- monoclinic Na$_2$PO$_3$ (space group C2/m): r²SCAN density ρ 2.65 g/cm3, ΔE vs. competing phases 33 meV per atom, cohesive energy of the solid 4.63 eV per atom
- LiLaO2 (space group P21/c): r²SCAN density ρ 5.64 g/cm3, ΔE vs. competing phases 10 meV per atom, cohesive energy of the solid 5.83 eV per atom
- YCo2B2 (space group I4/mmm): r²SCAN density ρ 6.45 g/cm3, cohesive energy of the solid 5.72 eV per atom, total DOS at the Fermi energy 0.298 per eV per atom
- Ce2PON (space group P3m1): r²SCAN density ρ 6.34 g/cm3, ΔE vs. competing phases 45 meV per atom, cohesive energy of the solid 6.06 eV per atom
- cubic InCuMg$_2$ (space group Fm-3m): r²SCAN density ρ 5.05 g/cm3, ΔE vs. competing phases 103 meV per atom, cohesive energy of the solid 2.46 eV per atom, total DOS at the Fermi energy 0.31 per eV per atom
- orthorhombic Au$_4$La$_3$Ge$_4$ (space group Immm): r²SCAN density ρ 10.20 g/cm3, ΔE vs. competing phases 39 meV per atom, cohesive energy of the solid 4.50 eV per atom, total DOS at the Fermi energy 0.26 per eV per atom
- trigonal Hf$_2$CsP$_3$ (space group P-3m1): r2SCAN+rVV10 density ρ 6.94 g/cm3, ΔE vs. competing phases 61 meV per atom, cohesive energy of the solid 5.24 eV per atom, total DOS at the Fermi energy 0.19 per eV per atom
- Sn2SiO4 (space group C2/c): r2SCAN+rVV10 density ρ 4.25 g/cm3, cohesive energy of the solid 5.38 eV per atom
- hexagonal CuNaTe (space group P6$_3$/mmc): r2SCAN+rVV10 density ρ 5.10 g/cm3, ΔE vs. competing phases 24 meV per atom, cohesive energy of the solid 3.16 eV per atom
- trigonal Sb$_3$TeI$_7$ (space group P3m1): r2SCAN+D4 density ρ 5.16 g/cm3, ΔE vs. competing phases 6 meV per atom
- tetragonal Bi$_2$O$_3$ (space group I4/mmm): r2SCAN+rVV10 density ρ 8.96 g/cm3, ΔE vs. competing phases 285 meV per atom, cohesive energy of the solid 3.79 eV per atom [measured: Bi2O3 (monoclinic, P21/c): cohesive energy = 3.573 eV per atom (0 K); Bi2O3 (α, P21/c): density = 9.4 g/cm³ (X-ray density)]
- tetragonal ZrBaN$_2$ (space group P4/nmm): r2SCAN+rVV10 density ρ 5.89 g/cm3, cohesive energy of the solid 6.05 eV per atom
- orthorhombic AcSi$_2$P$_2$N$_7$ (space group Pmn2$_1$): r²SCAN density ρ 5.24 g/cm3, cohesive energy of the solid 5.66 eV per atom
- cubic Li$_3$NaCl$_4$ (space group Pm-3m): r²SCAN density ρ 2.11 g/cm3, ΔE vs. competing phases 27 meV per atom, cohesive energy of the solid 3.42 eV per atom
- Li2IrZn (space group F-43m): r²SCAN density ρ 8.62 g/cm3, cohesive energy of the solid 3.15 eV per atom, total DOS at the Fermi energy 0.28 per eV per atom
- orthorhombic PtMgBa (space group Pnma): r²SCAN density ρ 7.37 g/cm3, ΔE vs. competing phases 29 meV per atom, cohesive energy of the solid 3.87 eV per atom, total DOS at the Fermi energy 0.33 per eV per atom